Simulation summary

r²SCAN run on Pt₆CuGa (Fm3̄m) finished: energy of the highest-frequency phonon mode = 27 meV
r²SCAN run on Sc₂S₃ (Fddd), T = 300 K finished: phonon frequency below which 50% of the heat is carried = 63 cm⁻¹, phonon frequency below which 90% of the heat is carried = 152 cm⁻¹
r²SCAN run on orthorhombic BaNb₂O₆ (C222₁) finished: refractive index for light polarized along the a axis = 2.211, refractive index for light polarized along the b axis = 2.256, refractive index for light polarized along the c axis = 2.158
r²SCAN run on LaBiO4 (C2/c) finished: average on-site IFC (La) = 187 N/m, average on-site IFC (Bi) = 422 N/m, average on-site IFC (O) = 156 N/m
r²SCAN run on Li₂GeO₃ (Cmc2₁) (remark: signs depend on the cell's orientation) finished: second harmonic generation (SHG) coefficient d33 = -0.50 pm/V, second harmonic generation (SHG) coefficient d31 = -0.40 pm/V, second harmonic generation (SHG) coefficient d32 = 0.18 pm/V
HSE06 + SOC run on TeSe₃O₉ (Cc), holes (remark: The holes are so heavy that they may hop rather than move in bands, which the calculation assumes) finished: Seebeck coefficient at 900 K and a carrier concentration of 1e+18 cm⁻³ = 808 uV/K, Seebeck coefficient at 900 K and a carrier concentration of 1e+19 cm⁻³ = 610 uV/K, Seebeck coefficient at 900 K and a carrier concentration of 1e+20 cm⁻³ = 411 uV/K, Seebeck coefficient at 900 K and a carrier concentration of 1e+21 cm⁻³ = 209 uV/K
r2SCAN + SOC run on Ru₄Al₃B₂ (P4/mmm), holes (remark: The undoped crystal's own electrons and holes change the coefficient by 10 μV/K or more up to 10²¹ per cm³ at 300 K, up to 10²¹ at 600 K and up to 10²¹ at 900 K, and the second set's often at heavier doping and lower temperature too. Those values hang on the overlap, and on giving electrons and holes the same relaxation time. r2SCAN can close a real gap. HSE06 gives these bands no gap) finished: Seebeck coefficient at 600 K and a carrier concentration of 1e+18 cm⁻³ = 3 uV/K, Seebeck coefficient at 600 K and a carrier concentration of 1e+19 cm⁻³ = 3 uV/K, Seebeck coefficient at 600 K and a carrier concentration of 1e+20 cm⁻³ = 3 uV/K, Seebeck coefficient at 600 K and a carrier concentration of 1e+21 cm⁻³ = 3 uV/K
r2SCAN + SOC run on CaHfGeO₅ (C2/c), holes finished: peak τ-scaled power factor σS²/τ at room temperature = 28 ×10¹⁰ W/(m K² s), peak τ-scaled power factor σS²/τ at 600 K = 38 ×10¹⁰ W/(m K² s), peak τ-scaled power factor σS²/τ at 900 K = 41 ×10¹⁰ W/(m K² s)